Calculated properties

compound & space group & case & theory & remark & result \\
\hline
SiHCl$_{3}$(ad) → SiHCl$_{2}$(ad) + Cl(ad) on Ni/Si-terminated NiSi(111) precovered with CO at 8.6 × 10¹⁴ cm⁻² & - & 1.16 nm² cell & optB88-vdW//rev-vdW-DF2 & the same calculation in rev-vdW-DF2 missed its lab check on clean surfaces' barriers; the surface itself rearranges; the layer rearranges into a higher form than its reference, and a lower one may exist; the barrier may be too high, as the path starts above the reactants' lowest state; further bonds break past the saddle & reverse E$_{a}$ relative to isolated adsorbed products 2.53 eV \\
Ru & P6$_{3}$/mmc, #194 & cleavage along a (0001) plane doped with Te at Ru sites, 3.95 Te per nm² or 1 per 4 primitive cells of the plane, neutral cell, cut between atomic planes 2.13 Å apart & r²SCAN & - & unrelaxed E$_{sep}$ (opening δ = 2.2 Å) 3.928 J m-2; rigid separation energy in the large-separation limit 4.302 J m-2 \\
Si vacancy with added 3 H near the interface of pseudomorphic Si0.5Ge0.5 on Si(001) & - & 3.4 Å into the Si from interface 1 & TASK & one site in one model; the same calculation in HSE06 missed its lab check & (0/-1) charge transition level above the VBM of Si$_{0.5}$Ge$_{0.5}$ 0.40 eV \\
protonolysis reaction SiCl$_{2}$I$_{2}$(g) + HI(g) → SiClI$_{3}$(g) + HCl(g) & - & - & transition-state theory with Eckart tunneling on PBE0-D3(BJ)//ωB97X-D3(BJ) & the same calculation in ωB97M-V missed its lab check on rates & log10 of the bimolecular rate constant in cm³/(molecule·s) at 100 °C (high-pressure limit) -35.2; log10 of the bimolecular rate constant in cm³/(molecule·s) at 200 °C (high-pressure limit) -30.7; log10 of the bimolecular rate constant in cm³/(molecule·s) at 300 °C (high-pressure limit) -27.7; log10 of the bimolecular rate constant in cm³/(molecule·s) at 400 °C (high-pressure limit) -25.6 \\
α-cristobalite SiO2(101) with 4.9 single silanols per nm² & - & reaction O-BCl2* + H2O2 → O-BCl(OOH)* + HCl (co-reactant's ligand exchange; following O-H* + BCl3 → O-BCl2* + HCl; the grafted B is bonded to one O of the surface), 1.63 nm² cell & r2SCAN+rVV10 & - & vacuum-referenced highest occupied level of the unreacted slab -8.25 eV; position of the initial slab's lowest empty electronic state relative to E$_{vac}$ -1.65 eV; change in the supercell dipole moment along the outward surface normal from the pre-reaction surface to the TS -0.45 e Å \\
clean GaAs(110) & - & reaction WF6 → WF5* + F* (dissociative adsorption), 1.35 nm² cell & r2SCAN+rVV10 & - & R(W-As) in the transition-state geometry, new bond 2.61 angstrom; R(F-Ga) in the transition-state geometry, new bond 1.82 angstrom; d(W–F) at the TS (bond cleaved) 2.88 angstrom; minimum possible magnitude of the imaginary frequency at the saddle point 89 cm-1 \\
Si/Ti-terminated C54-TiSi$_{2}$(131) surface with one top-plane Ti atom replaced by Hf & - & axes a < b < c & BEEF-vdW on rescaled rev-vdW-DF2 geometries & the same calculation in rev-vdW-DF2 missed its lab check on pure metals & formation energy of substitutional Hf on the Ti site (referenced to the elemental solids) 0.19 eV; segregation energy relative to the equivalent site 4.6 Å below the surface (negative if this site is favored) -0.19 eV \\
H diffusion along the (10-11)[1-210] symmetric tilt grain boundary in hcp Ti & - & - & r²SCAN & this method missed its lab check & E$_{a}$ along [1$\bar{2}$10], with any defect formation energy included 0.43 eV; E$_{a}$ along [10$\bar{1}$$\bar{2}$], with any defect formation energy included 0.58 eV; activation energy in the easiest direction minus the bulk value -0.12 eV; ΔQ + E$_{seg}$ for the direction of lowest activation energy, with ΔQ = Q$_{gb}$ − Q$_{bulk}$ -0.20 eV \\
the reaction BH3* → BH2* + H* on Ir(111) precovered with 21.3 B per nm² & - & 1.03 nm² cell & r2SCAN+rVV10//rev-vdW-DF2 & not checked against measurements; the surface itself rearranges; the layer rearranges into a higher form than its reference, and a lower one may exist; the search may have missed a lower arrangement of the layer & reaction energy E$_{rxn}$, non-interacting separate adsorbates -0.83 eV \\
TaN & P$\bar{6}$m2, #187 & unsupported nanowire of diameter 1.56 nm with its axis along [2$\bar{1}$$\bar{1}$0], made, 52 atoms per repeat, as Ta26N26 & PBEsol on rescaled r2SCAN geometries & - & max. site magnetic moment 0.30 μ_B; lowest signed atom-resolved magnetic moment (positive along the largest moment) -0.02 μ_B; signed sum of atomic magnetic moments in the 52-atom cell 0.99 μ_B \\
hydroxylated α-Al$_{2}$O$_{3}$(1$\bar{1}$02) with 4.1 terminal and 4.1 bridging OH per nm² & - & etch step *Al + *OH + HF(g) + HF(g) → *Al-F + HF(g) + H2O(g) (HF turning OH into H2O, with a second HF as the proton's relay), 1.22 nm² cell & rev-vdW-DF2//r2SCAN+rVV10 & not checked against measurements; a higher saddle may lie on the way; a lower path may exist; the saddle covers only a later part of the step & activation barrier with respect to the path's initial configuration 0.56 eV; TS energy relative to isolated reactants -1.86 eV; effective activation energy E$_{a}$,eff (largest rise from any state to any subsequent state, desorption included) 2.63 eV \\
In-Ga-Zn oxide (amorphous, 3:2:1 metal atomic ratio) & - & In atom (neighbours O at 2.16, 2.20, 2.23, 2.27 and 2.29 Å; H at 1.84 Å; nearest metal Ga at 3.13 Å; 1.84 Å from the defect) at interstitial H (charge -1; as H on metal; nearest metals In at 1.8 Å, In at 1.9 Å, Ga at 2.9 Å, Ga at 3.0 Å and Ga at 3.1 Å) & HSE06 on r2SCAN geometries & such values missed their lab check, which had only other elements; a learned potential made the glass; usually not the lowest form at this charge; includes a lasting rearrangement of the glass & ¹¹⁵In quadrupolar coupling constant C_Q -207 MHz; asymmetry parameter η of the electric field gradient tensor 0.40 \\
protonolysis reaction Sn(CH$_{3}$)$_{3}$(OH)(g) + H$_{2}$O(g) → Sn(CH$_{3}$)$_{2}$(OH)$_{2}$(g) + CH$_{4}$(g) & - & - & ωB97X-D3(BJ) & - & activation entropy ΔS‡ at 298 K and 1 bar for the singlet pathway from isolated reactants -164.6 J/(mol K); ZPE contribution to ΔH‡ relative to the separated reactants on the singlet surface -1.0 kJ mol⁻¹ \\
interstitial Ni in amorphous GeSe & - & charge +3, Fermi level at mid-gap, mean over cells' lowest sites & PBEsol on r2SCAN geometries & not checked against measurements; a learned potential made the glass; charge or spin leaves the guest in some cells & E$_{sol}$ (ref. bulk Ni) 0.53 eV; solution energy with a gas-phase Ni atom as reference -4.93 eV \\
Cu monomer on Ag(100) & - & - & transition-state theory on RPBE with r2SCAN+rVV10's prefactor & the same calculation in r2SCAN+rVV10 missed its lab check on barriers; the prefactor is assumed, and may be tenfold off & k$_{ex}$ per path, adatom ↔ surface atom (T = 25 °C) 1.7e+06 s⁻¹; k$_{ex}$ per path, adatom ↔ surface atom (T = 100 °C) 3.2e+07 s⁻¹; k$_{ex}$ per path, adatom ↔ surface atom (T = 250 °C) 9.2e+08 s⁻¹; k$_{ex}$ per path, adatom ↔ surface atom (T = 400 °C) 5.9e+09 s⁻¹ \\
tetragonal SrTiO$_{3}$ & I4/mcm, #140 & substitutional Cr impurity at the Ti site, charge -1, spin 3/2, about C1 symmetry, nucleus: Cr with 6 O at 1.97 to 1.99 Å, part of the defect and with the most spin & PBEsol on HSE06 geometries & transition-metal guests' couplings missed their lab check; some of the distortion may be the host's own; its structure isn't quite that of the measured centre; the orbital term is left out, and may be large & A$_{iso}$(⁵³Cr) 25.5 MHz; ⁵³Cr dipolar hyperfine coupling A$_{dip}$ (A∥ = A$_{iso}$ + 2A_dip) -0.08 MHz \\